Computed values

1. Mn in place of Ni at the NiAl(110)/Ta(110) (bcc) coincidence interface, substituting on the most open Ni site, one solute atom per 0.70 nm², matched at 2:3 surface cells, rotated by 0°, Ta strained by 0.1% and 0.1%: r²SCAN (remark: not checked against measurements; an idealized interface, with no sites tried inside the Ta) segregation energy from a substitutional site in bulk NiAl (negative if bound) -0.45 eV
2. titanium substituted for aluminum at the coincidence-site-lattice (CSL) interface of NiAl(110) and Ru(0001), one solute atom per 0.93 nm², matched at 8:15 surface cells, rotated by 30°, Ru strained by -0.2% and -2.2%: RPBE (remark: not checked against measurements; an idealized interface, with no sites tried inside the Ru) segregation energy from a substitutional site in bulk NiAl (negative if bound) (most stable site) -0.31 eV
3. Σ5 (210)[001] symmetric tilt coincidence-site-lattice boundary in CsCl-type NiAl with Ti occupying the Al site, substituting on the most open Al site, one solute atom per 0.73 nm²: r²SCAN (remark: not checked against measurements) segregation energy from a substitutional site in bulk NiAl (negative if bound) -0.28 eV
4. Si-for-Ni substitution at the metastable form of the commensurate interface of NiAl(110) with N-terminated wurtzite-type AlN(000-1), one solute atom per 0.93 nm², matched at 8:11 surface cells, rotated by 12.4°, AlN strained by 3.7% and -2.7%: RPBE (remark: not checked against measurements; an idealized interface, with no sites tried inside the AlN; the clean interface may be only metastable) segregation energy from a substitutional site in bulk NiAl (negative if bound) (most stable site) -2.36 eV
5. Ru_Ni at the CSL interface between NiAl(110) and bilayer graphene, one solute atom per 1.04 nm², matched at 9:20 surface cells, rotated by 30°, graphene strained by 0.8% and -1.2%: r2SCAN+rVV10 (remark: not checked against measurements; an idealized interface, with no sites tried inside the graphene) segregation energy from a substitutional site in bulk NiAl (negative if bound) (most stable site) 0.09 eV
6. copper on Ni sites in the NiAl(110) / Si-terminated 3C-SiC(111) coincidence interface, one solute atom per 1.16 nm², matched at 10:14 surface cells, rotated by 10.9°, SiC strained by 1.4% and -0.6%: r²SCAN (remark: not checked against measurements; an idealized interface, with no sites tried inside the SiC) segregation energy from a substitutional site in bulk NiAl (negative if bound) (most stable site) -0.23 eV